Calculated properties

formula & space group & system & theory & remark & result \\
\hline
Ta$_{3}$W & Immm & - & GGA-PBEsol & - & near-Fermi-level density of states (DOS, window half-width ≈ 0.4 eV) 1.052 states/eV per atom; largest normal-mode wavenumber at the simulation cell's Brillouin-zone center 185.0 cm^-1 \\
Sc$_{2}$AsS & C2/m & - & AM05 & - & near-Fermi-level density of states (DOS, window half-width ≈ 0.4 eV) 0.412 states/eV per atom \\
ordered Sn$_{0.8}$Ge$_{0.2}$ & I4/m & - & LDA & doubtful: a reported test of magnetic order or of stability may not show what is said of it & near-Fermi-level density of states (DOS, window half-width ≈ 0.4 eV) 0.568 states/eV per atom \\
PbSnPt$_{2}$ & P$\bar{6}$m2 & - & r2SCAN+SOC & - & near-Fermi-level density of states (DOS, window half-width ≈ 0.4 eV) 0.412 states/eV per atom; mixing enthalpy with respect to P63/mmc PtSn and P63/mmc PtPb 13.36 meV/atom \\
Pb5Se7 & C2/m & - & HSE & - & near-Fermi-level density of states (DOS, window half-width ≈ 0.4 eV) 0.313 states/eV per atom \\
In$_{6}$NbTiSc$_{4}$ & I4/mmm & - & WC & - & near-Fermi-level density of states (DOS, window half-width ≈ 0.4 eV) 0.841 states/eV per atom; largest local spin magnetic moment μ$_{spin}$ 0.000 μ_B \\
SnRh$_{2}$Fe & I4/mmm & - & r²SCAN & not the ground state & near-Fermi-level density of states (DOS, window half-width ≈ 0.4 eV) 0.760 states/eV per atom; largest normal-mode wavenumber at the simulation cell's Brillouin-zone center 228.9 cm^-1; largest local spin magnetic moment μ$_{spin}$ 3.429 μ_B \\
TiSSe & Pmn2$_{1}$ & - & optB86b-vdW & - & near-Fermi-level density of states (DOS, window half-width ≈ 0.4 eV) 0.312 states/eV per atom \\
B7AlN4P4 & P3m1 & - & GGA-PBEsol & - & near-Fermi-level density of states (DOS, window half-width ≈ 0.4 eV) 0.037 states/eV per atom; G$_{VRH}$ 136.9 GPa; VRH Young's modulus 335.1 GPa; elastic modulus C$_{11}$ 362.6 GPa; elastic modulus C$_{12}$ 126.6 GPa; elastic modulus C$_{13}$ 71.11 GPa \\
Ru$_{4}$Nb$_{5}$Hf$_{3}$ & I4/mmm & -2% uniaxial strain along [001] & r²SCAN & - & near-Fermi-level density of states (DOS, window half-width ≈ 0.4 eV) 0.725 states/eV per atom; E$_{strained}$ − E$_{unstrained}$ 2.876 meV/atom; uniaxial stress (+ tensile, − compressive) -2.749 GPa \\
Ti3PtS3Se5 & P3m1 & - & r2SCAN+rVV10 & - & near-Fermi-level density of states (DOS, window half-width ≈ 0.4 eV) 0.262 states/eV per atom \\
Tl$_{3}$Ag$_{3}$Te$_{5}$Se & Cm & - & GGA-PBEsol & - & near-Fermi-level density of states (DOS, window half-width ≈ 0.4 eV) 0.601 states/eV per atom; G$_{VRH}$ 18.08 GPa; VRH Young's modulus 48.68 GPa; largest normal-mode wavenumber at the simulation cell's Brillouin-zone center 136.4 cm^-1; mixing enthalpy with respect to R$\bar{3}$m AgTlSe$_{2}$ and R$\bar{3}$m AgTlTe$_{2}$ 2.688 meV/atom; Voigt-Reuss-Hill Poisson ratio ν$_{VRH}$ 0.346 \\
Zr$_{2}$Y$_{4}$C$_{5}$N & Cm & - & GGA-PBEsol & - & near-Fermi-level density of states (DOS, window half-width ≈ 0.4 eV) 0.519 states/eV per atom; G$_{VRH}$ 102.7 GPa; VRH Young's modulus 255.4 GPa; largest normal-mode wavenumber at the simulation cell's Brillouin-zone center 568.3 cm^-1; mixing enthalpy with respect to P$\bar{3}$m1 Y$_{2}$ZrN$_{3}$ and P$\bar{3}$m1 Y$_{2}$ZrC$_{3}$ 4.509 meV/atom; Voigt-Reuss-Hill Poisson ratio ν$_{VRH}$ 0.244 \\
ZnCo$_{2}$Sc$_{3}$ & P4/mmm & - & GGA-PBEsol & - & near-Fermi-level density of states (DOS, window half-width ≈ 0.4 eV) 0.619 states/eV per atom; spin polarisation of the electronic states near the Fermi level 5.18 % \\
CaGe$_{2}$As$_{2}$ & C2/m & - & rVV10 & - & near-Fermi-level density of states (DOS, window half-width ≈ 0.4 eV) 0.092 states/eV per atom; largest normal-mode wavenumber at the simulation cell's Brillouin-zone center 215.2 cm^-1 \\
La5YAu4Hg2 & I4mm & - & optB86b-vdW & - & near-Fermi-level density of states (DOS, window half-width ≈ 0.4 eV) 0.971 states/eV per atom \\